First-principles data

## gaseous BCl2(iPr-amd)⁻, doublet, anion of: dichloro(N,N'-diisopropylacetamidinato)borane
ωB97X-D3(BJ) results
shortest B-Cl distance (center to ligand): 1.890 Å
longest B-Cl distance (center to ligand): 1.921 Å
shortest B-N distance (center to ligand): 1.508 Å
longest B-N distance (center to ligand): 1.533 Å
Cl-B-Cl angle: 106 degrees
smallest Cl-B-N angle: 115 degrees